Q: What does BLYP give for Ni5Pt2Co2 (C2/m, #12) (remark: doubtful: it includes the strain energy of another functional's geometry)?
A: The enthalpy of formation is 0.00 eV/atom.

Q: What does TPSS give for SrGeV2O8 (C2/m, #12) (remark: doubtful: it includes the strain energy of another functional's geometry)?
A: The enthalpy of formation is -2.32 eV/atom.

Task: estimate the DFT-PBEsol result for Cu2RhFe (I-4m2, #119).
Answer: enthalpy of formation 0.05 eV/atom

Task: estimate the DFT (r2SCAN) result for Ag12InAu3 (Fmm2).
Answer: enthalpy of formation -0.05 eV/atom

Task: estimate the DFT (r2SCAN) result for CoCsF3 (P6_3/mmc, #194) (remark: doubtful: the run may have ended in a false, metastable or unconverged electronic or spin state).
Answer: enthalpy of formation -2.54 eV/atom

Q: What does DFT (LDA) give for SrCa3Mg4 (P4/mmm) (remark: doubtful: it includes the strain energy of another functional's geometry)?
A: The enthalpy of formation is -0.07 eV/atom.

Task: estimate the DFT (r2SCAN) result for ordered Zr0.25Ti0.75AuIn2 (I4/mmm, #139).
Answer: enthalpy of formation -0.32 eV/atom

Task: estimate the PET-OMAD-S (machine-learned potential) result for a sheet of HfTe (P4/nmm, #129) (1L) (remark: doubtful: it includes the strain energy of another functional's geometry).
Answer: enthalpy of formation -0.76 eV/atom

Task: estimate the BEEF-vdW result for Ni4TiZr2Si4 (Imm2, #44) (remark: doubtful: it includes the strain energy of another functional's geometry).
Answer: enthalpy of formation -0.83 eV/atom

Q: What does SevenNet-l3i5 (machine-learned potential) give for RuNb2Te4 (C2/m, #12)?
A: The enthalpy of formation is -0.41 eV/atom.

Task: estimate the DFT-PBEsol result for Zr3SnO8 (P-43m).
Answer: enthalpy of formation -3.07 eV/atom

Task: estimate the PET-OMat-S (machine-learned potential) result for Rh2MgSi (Cmcm, #63).
Answer: enthalpy of formation -0.73 eV/atom

Task: estimate the DFT (LDA) result for RhSrGe3 (I4mm, #107) (remark: doubtful: it includes the strain energy of another functional's geometry).
Answer: enthalpy of formation -0.64 eV/atom

Q: What does SevenNet-0 (machine-learned potential) give for Pd5Yb (P6/mmm, #191)?
A: The enthalpy of formation is -0.44 eV/atom.

Task: estimate the PET-OMAD-S (machine-learned potential) result for Ag5Pt3 (P4/mmm, #123).
Answer: enthalpy of formation 0.01 eV/atom

Task: estimate the r²SCAN+D3(BJ)-ATM result for YAP (AlYO3).
Answer: enthalpy of formation -3.70 eV/atom
Experiment gives it a formation enthalpy of -1813.4 kJ/mol (perovskite, 298 K).